DFT results

G₀W₀@r2SCAN, with spin-orbit coupling where it matters, at 300 K gives bismuth pyrotitanate (No. 227) a DOS mass of electrons m_de from G0W0 quasiparticle bands of 1.63 m_0. G₀W₀@r2SCAN, with spin-orbit coupling where it matters, at 300 K predicts that KAg₂AsO₄ (No. 121) has a DOS mass of electrons m_de from G0W0 quasiparticle bands of 0.30 m_0. G₀W₀@r2SCAN, with spin-orbit coupling where it matters, at 300 K gives Sr6Nb2O11 (P1) a DOS mass of electrons m_de from G0W0 quasiparticle bands of 1.02 m_0. G₀W₀@r2SCAN, with spin-orbit coupling where it matters, at 300 K gives Mg₅SeS₄ (No. 139) a DOS mass of electrons m_de from G0W0 quasiparticle bands of 0.67 m_0. G₀W₀@r2SCAN, with spin-orbit coupling where it matters, at 300 K gives silver hexafluorosilicate (No. 12) a DOS mass of electrons m_de from G0W0 quasiparticle bands of 0.54 m_0.